Simulation summary

Crystal & Space group & Case & Method & Mean transverse strain [%] \\
\hline
ordered HgSe$_{0.5}$Te$_{0.5}$ & R3m, No. 160 & uniaxially strained by -1% along [0001] & GGA-PBE & 0.286 \\
SiO2 & P6422 & +0.75% uniaxial strain along [1-100] & GGA-PBEsol & -0.247 \\
layered hexagonal AlN & P63/mmc & -1.2% uniaxial strain along [0001] & GGA-PBE & 0.306 \\
chalcopyrite MgSiN2 & I-42d & +1% uniaxial strain along [110] & GGA-PBEsol & -0.391 \\
MgCdZn$_{4}$O$_{6}$ & P3m1, No. 156 & uniaxially strained by +1% along [1$\bar{1}$00] & GGA-PBEsol & -0.365 \\
VMoN2 & P-3m1 & +2% uniaxial strain along [0001] & r2SCAN meta-GGA & -0.473 \\
Cu$_{2}$FeSSe$_{2}$ & P3m1, No. 156 & uniaxially strained by +2% along [11$\bar{2}$0] & GGA-PBEsol & -0.860 \\
lanthanum yttrium oxide & P3m1, No. 156 & uniaxially strained by +2% along [0001] & GGA-PBEsol & -0.499 \\